## ordered NiGe0.25Si0.75 (P21/m), Ag in dilute solid solution
r²SCAN results
remark: it replaces Si; with a chemical potential of -0.31 eV for the replaced atom
solution energy relative to the elemental solute: 1.26 eV

## orthorhombic zinc monoantimonide, hole self-trapping
r²SCAN results
remark: no self-trapped carrier was found
stabilisation energy of the self-trapped state: 0.00 eV

## CdZn4Se4S (Imm2), point defect Al_Zn, Wyck. 4d, x/a = 0, y/b = 0.4, z/c = 0.02
HSE results
transition level ε(+1/0) measured from the VBM: 2.28 eV
transition level ε(+1/0) measured down from the CBM: 0.02 eV

## cadmium telluride, Cl_Te-H_i complex
HSE results
transition level ε(+2/0) measured from the VBM: 0.61 eV
transition level ε(+2/0) measured down from the CBM: 0.91 eV

## α-alumina (R-3c), C_O-Si_Al complex
HSE results
transition level ε(+3/+2) measured from the VBM: 2.25 eV
transition level ε(+3/+2) measured down from the CBM: 5.85 eV
transition level ε(+2/+1) measured from the VBM: 2.45 eV
transition level ε(+2/+1) measured down from the CBM: 5.65 eV
transition level ε(+1/0) measured from the VBM: 3.09 eV
transition level ε(+1/0) measured down from the CBM: 5.02 eV

## NaPr(SeO4)2 (P-1), point defect v_Pr
r2SCAN with HSE06 band edges results
zero-phonon line for electron capture in charge state -2: 2.89 eV
lattice relaxation energy for electron capture by the -2 charge state: 1.39 eV
⟨ħω⟩ (e⁻ capture, initial q = -2): 72 meV
Huang–Rhys factor S (lower bound, electron capture, q = -2): 19.3
classical CC-diagram barrier to nonradiative electron trapping by a defect of charge -2: 0.40 eV
Eem (radiative e⁻ capture, initial charge -2): 1.50 eV

## InGeS3 (P-31m), (0001) surface, ending in 3 S over Ge
r2SCAN+rVV10 results
specific surface energy: 0.1 J/m^2

## Ni4Ge3Si (P21/m), (001) surface, ending in Ge over Ni, Ni and Si
r²SCAN results
specific surface energy: 1.6 J/m^2

## iron(II) oxide(11-1) surface (C2/c), O termination above 2 Fe
r2SCAN+U results
unoccupied surface-state depth (Ec − Ess): 0.49 eV
directionally averaged tensile surface stress: 0.3 N/m

## SrGaO(BO3) (Pbam), point defect v_O, most favourable growth environment for this defect, position 8i, (x, y, z) = (0.01, 0.23, 0.3)
r2SCAN with HSE06 band edges results
remark: further charges may be stable; By its imaginary polar vibration the perfect crystal would distort at 0 K, and these numbers are for the undistorted form
defect formation enthalpy with the Fermi energy at midgap: 0.80 eV

## cubic barium fluoride (Fm-3m), point defect O_F, at the allowed chemical potentials that minimize its formation energy
r2SCAN with HSE06 band edges results
formation energy at the VBM for charge state +2: -1.39 eV
formation energy at the VBM for charge state +1: -0.64 eV
formation energy at the VBM for charge state 0: 1.27 eV
formation energy at the VBM for charge state -1: 5.73 eV

## β-LaSc3(BO3)4 (R32), (10-11) surface, ending in O over O and B, from the bulk band edges
HSE results
CBM depth below vacuum: 1.2 eV

## BaCu2Te2(210) surface (Pnma), Cu termination above Cu and Ba
r2SCAN+rVV10 results
outward relaxation of surface Cu atoms relative to the slab center: -0.87 Å

## RhPdP(101) surface (Pnma), Pd termination above P
r²SCAN results
specific surface energy: 1.5 J/m^2

## η-AuSn4 (Ccce), In in dilute solid solution
r²SCAN results
remark: it replaces Sn
solution energy at the solubility limit: 0.02 eV
relaxation volume ΔV_rel: -1.1 Å³ per solute atom

## AgAlSeS(110) surface (Cc), S termination above Al, from the bulk band edges
HSE results
ionisation energy: 6.7 eV